We ran hybrid DFT (HSE06) on a N atom occupying an O lattice site neighboring a N atom occupying an O lattice site in rutile O2Sn (spin-1 center in the +2 charge state, symmetry close to C1) (remark: such values missed their lab check; not corrected for spin contamination) and found that its ZFS parameter D (spin-spin only) is 17432 MHz and its magnitude of the zero-field splitting parameter E (spin-spin contribution only) is 287 MHz.
When Be on C's site in 4H-SiC (P63mc) (4H polytype, charge +1, spin 3/2, on the quasi-cubic site of C, about C3v symmetry) is calculated with r2SCAN on HSE06 geometries (remark: such values missed their lab check; this charge is never the stable one; not corrected for spin contamination; values under 150 MHz may be the supercell's), the ZFS parameter D (spin-spin only) is -101 MHz and the magnitude of the zero-field splitting parameter E (spin-spin contribution only) is 0.00 MHz.
When a C atom occupying an O lattice site neighboring an Y atom occupying an Al lattice site in α-Al2O3 (#167) (spin-1 center in the 0 charge state, symmetry close to C1) is calculated with r2SCAN on HSE06 geometries (remark: such values missed their lab check; not corrected for spin contamination; values under 150 MHz may be the supercell's), the ZFS parameter D (spin-spin only) is 22369 MHz and the magnitude of the zero-field splitting parameter E (spin-spin contribution only) is 128 MHz.
We ran PBEsol on HSE06 geometries on N on O's site next to Y on Zr's site in ZrSiO4 (I41/amd) (charge 0, spin 1, about Cs symmetry) (remark: such values missed their lab check; not corrected for spin contamination; values under 150 MHz may be the supercell's) and found that its ZFS parameter D (spin-spin only) is 35322 MHz and its magnitude of the zero-field splitting parameter E (spin-spin contribution only) is 33 MHz.
We ran PBEsol on HSE06 geometries on substitutional Mg neighboring substitutional O in C (#227) (q = +2, S = 1, approx. C3v) (remark: such values missed their lab check; not corrected for spin contamination) and found that its ZFS parameter D (spin-spin only) is 1791 MHz and its magnitude of the zero-field splitting parameter E (spin-spin contribution only) is 0.00 MHz.